Ag5PO4Te in No. 129 by PBEsol -> E_f -0.85 eV per atom
Fe7Ni in No. 47, -1.5% biaxial strain in the (001) plane by LDA -> net magnetic moment μ 2.16 μ_B/atom
MgIr2O6 in No. 65 by PBEsol -> density of states N(E) averaged over approximately EF ± 0.4 eV 0.497 states/eV per atom
SrAg2SnSe4 in No. 121, on the lattice of CaAg2SnSe4 by r²SCAN -> average nearest-neighbor distance 2.608 angstrom, average Sr-site bond length (4 nearest neighbors) 2.985 angstrom